DFT (LDA) run on Ti2Mo3 (space group R-3m), (11-20) surface, 13.2 Å film finished: N(E) within ~0.2 eV of E_F = 1.041 states/eV per atom
DFT-HSE06 run on Ni3Te2Se4 (space group No. 12), (110) surface plane, thickness t = 7.2 Å finished: N(E) within ~0.2 eV of E_F = 0.337 states/eV per atom
DFT-r2SCAN run on Hf3CuC (space group No. 63) finished: N(E) within ~0.2 eV of E_F = 0.410 states/eV per atom
DFT-PBEsol run on double perovskite Sr2CuOsO6 finished: N(E) within ~0.2 eV of E_F = 0.514 states/eV per atom, spin polarization ratio near the Fermi energy = 87.55 %, largest local spin magnetic moment μ_spin = 0.691 μ_B